{"formula": "InGa₂Al₂B₃P₈", "sg": "P2", "xc": "MS2", "atomic volume [Å³ per atom]": 17.2}